1. orthorhombic ZrNbCN [Pmma, No. 51], (001) plane strained biaxially by +1%: r2SCAN meta-GGA density of states within about 0.2 eV of the Fermi level 0.234 states/eV per atom, energy relative to the unstrained cell 4.451 meV/atom, mean in-plane stress, positive in tension 6.105 GPa
2. Y3Ga2PbGe [Cm]: DFT-LDA density of states within about 0.2 eV of the Fermi level 0.614 states/eV per atom
3. rhombohedral intermetallic YNiCuZn [R3m, No. 160], +2% uniaxial strain parallel to [11-20]: GGA-PBEsol density of states within about 0.2 eV of the Fermi level 0.560 states/eV per atom, mean Fermi velocity 5.130 10⁵ m/s, energy relative to the unstrained cell 2.433 meV/atom, uniaxial stress, positive in tension 2.413 GPa
4. tetragonal intermetallic MgLa2CoAu [P4/mmm, No. 123]: HSE06 hybrid DFT density of states within about 0.2 eV of the Fermi level 0.414 states/eV per atom
5. TaCo2 [Fd-3m], at 6 GPa: GGA-PBEsol density of states within about 0.2 eV of the Fermi level 1.388 states/eV per atom, spin polarisation near the Fermi level -13.44 %, largest spin moment on one atom 0.274 μB
6. cubic intermetallic MgPtNiIn [F-43m, No. 216], +1% uniaxial strain parallel to [111]: vdW-DF3-opt2 density of states within about 0.2 eV of the Fermi level 0.509 states/eV per atom, mean Fermi velocity 6.759 10⁵ m/s, energy relative to the unstrained cell 0.762 meV/atom, uniaxial stress, positive in tension 1.661 GPa
7. 2H-WSSe: r2SCAN+rVV10 density of states within about 0.2 eV of the Fermi level 0.387 states/eV per atom, shear modulus (Hill average) 34.76 GPa, Young's modulus (Hill average) 83.44 GPa, elastic constant C11 156.0 GPa, elastic constant C12 -5.03 GPa, elastic constant C13 24.29 GPa
8. orthorhombic intermetallic BaAu2AlGa [Pmm2, No. 25]: SCAN density of states within about 0.2 eV of the Fermi level 0.547 states/eV per atom
9. orthorhombic intermetallic AuPd3 [Cmmm, No. 65], pressure: 3 GPa: optB88-vdW density of states within about 0.2 eV of the Fermi level 1.499 states/eV per atom, mean Fermi velocity 2.625 10⁵ m/s
10. cubic Pb3SiO [Pm-3m, No. 221]: HSE06 hybrid DFT density of states within about 0.2 eV of the Fermi level 0.157 states/eV per atom
11. NiSi [Pmmn], +5.4% shear strain between [010] and [100]: optPBE-vdW density of states within about 0.2 eV of the Fermi level 0.321 states/eV per atom, mean Fermi velocity 5.507 10⁵ m/s, energy relative to the unstrained cell 11.48 meV/atom, shear stress 5.702 GPa
12. CuZnAs [P63mc], -3% biaxial strain in the (11-20) plane: vdW-DF-cx density of states within about 0.2 eV of the Fermi level 0.084 states/eV per atom
13. Y3AgO [P4/mbm]: GGA-PBEsol density of states within about 0.2 eV of the Fermi level 0.732 states/eV per atom, shear modulus (Hill average) 46.69 GPa, Young's modulus (Hill average) 119.2 GPa, elastic constant C11 159.5 GPa, elastic constant C12 51.71 GPa, elastic constant C13 58.94 GPa
14. YTiVIr2 [I-4m2], on the lattice of YTiNbIr2: GGA-PBEsol density of states within about 0.2 eV of the Fermi level 0.761 states/eV per atom
15. tetragonal HgO: HSE06 hybrid DFT density of states within about 0.2 eV of the Fermi level 0.226 states/eV per atom, mean Fermi velocity 3.397 10⁵ m/s
16. tetragonal intermetallic IrCu4Al5 [P4/mmm, No. 123]: HSEsol density of states within about 0.2 eV of the Fermi level 0.238 states/eV per atom
17. orthorhombic intermetallic Sr2IrPtGa4 [Amm2, No. 38]: optB88-vdW density of states within about 0.2 eV of the Fermi level 0.452 states/eV per atom
18. orthorhombic intermetallic PtSn4 [Ccce, No. 68], -0.5% uniaxial strain parallel to [100]: HSE06 hybrid DFT density of states within about 0.2 eV of the Fermi level 0.241 states/eV per atom, energy relative to the unstrained cell 0.206 meV/atom, uniaxial stress, positive in tension -0.616 GPa
19. cubic Ta3VC4 (tantalum vanadium carbide) [Pm-3m, No. 221], +1.6% uniaxial strain parallel to [001]: TASK density of states within about 0.2 eV of the Fermi level 0.429 states/eV per atom
20. rhombohedral KRuBi2O6 (potassium ruthenium bismuth oxide) [R3, No. 146], (0001) plane strained biaxially by -2.4%: GGA-PBEsol density of states within about 0.2 eV of the Fermi level 0.486 states/eV per atom, spin polarisation near the Fermi level -39.87 %, largest spin moment on one atom 0.802 μB, energy relative to the unstrained cell 9.843 meV/atom, mean in-plane stress, positive in tension -4.360 GPa
21. tetragonal intermetallic Zn8Pb [I4/mmm, No. 139]: r2SCAN+SOC density of states within about 0.2 eV of the Fermi level 0.264 states/eV per atom
22. VPtS3Se [Pm], on the lattice of SnPtS3Se: r2SCAN+rVV10 density of states within about 0.2 eV of the Fermi level 0.496 states/eV per atom, spin polarisation near the Fermi level 60.52 %, largest spin moment on one atom 1.437 μB
23. tetragonal intermetallic Fe5Ir4 [I4/mmm, No. 139]: DFT-LDA (remark: not the ground state) density of states within about 0.2 eV of the Fermi level 1.403 states/eV per atom, spin polarisation near the Fermi level -0.25 %, largest spin moment on one atom 1.604 μB
24. tetragonal intermetallic CaTi2In4 [I4/mmm, No. 139]: rev-vdW-DF2 density of states within about 0.2 eV of the Fermi level 0.919 states/eV per atom